{"compound": "intermetallic Ru₂TiSn", "space_group": "I4/mmm, No. 139", "method": "r2SCAN+rVV10", "ΔH_f [eV/atom]": -0.63}
{"compound": "titanium molybdenum silicide Ti₂MoSi", "space_group": "Ama2, No. 40", "system": "(100)-oriented surface", "method": "r2SCAN", "surface energy [J m-2]": 2.16}